Formula, Case, Method, Magnetic moment within the N's atomic spheres (at 4.29 fs) [μB], Magnetic moment within the N's atomic spheres (at 8.95 fs) [μB], Magnetic moment within the N's atomic spheres (at 13.29 fs) [μB], Magnetic moment within the N's atomic spheres (at 20.12 fs) [μB], Magnetic moment within the N's atomic spheres (at 27.63 fs) [μB], Magnetic moment within the N's atomic spheres (at 37.94 fs) [μB]
"GaN(0001), with H on three in four of the top Ga atoms", "recoil ejection of N from the surface, kick along the outward normal to the N atom, which has 4 N-Ga bonds to the surface and lies 2.31 Å below the highest atom, 1.05 nm² cell at 0 K, one trajectory after a recoil of 11.93 eV", r2SCAN molecular dynamics, 0.00, 0.00, 0.00, 0.89, 1.20, 1.56